First-principles data

1. zirconium oxide (Zr6O11) (No. 25): r2SCAN ρ 5.95 g/cm^3, energy above the lowest-energy combination of other phases 82 meV per atom, cohesive energy E_c 7.41 eV atom⁻¹
2. Ag-Cd-Al compound Ag4Cd2Al3 (No. 166): PBEsol ρ 7.95 g/cm^3, energy above the lowest-energy combination of other phases 27 meV per atom, electronic DOS g(E_F) 0.31 per eV per atom
3. Zr14O3N13 (No. 6): r2SCAN ρ 6.69 g/cm^3, cohesive energy E_c 7.15 eV atom⁻¹, electronic DOS g(E_F) 0.124 per eV per atom
4. silver zirconium oxide (Ag2ZrO4) (No. 88): r2SCAN ρ 7.42 g/cm^3, energy above the lowest-energy combination of other phases 123 meV per atom, cohesive energy E_c 4.81 eV atom⁻¹
5. potassium copper vanadium sulfide (K2CuVS4) (No. 70): r2SCAN ρ 2.67 g/cm^3, energy above the lowest-energy combination of other phases 17 meV per atom, cohesive energy E_c 3.94 eV atom⁻¹
6. silver copper scandium oxide (AgCuSc2O4) (No. 166): r2SCAN+rVV10 ρ 5.15 g/cm^3, energy above the lowest-energy combination of other phases 71 meV per atom, cohesive energy E_c 5.97 eV atom⁻¹
7. Sc2Hf7N10 (C2/m): r2SCAN ρ 10.74 g/cm^3, energy above the lowest-energy combination of other phases 28 meV per atom, cohesive energy E_c 7.25 eV atom⁻¹, electronic DOS g(E_F) 0.21 per eV per atom
8. ScPd7 (Cmmm): r2SCAN ρ 10.72 g/cm^3, energy above the lowest-energy combination of other phases 1 meV per atom, cohesive energy E_c 4.55 eV atom⁻¹, electronic DOS g(E_F) 0.98 per eV per atom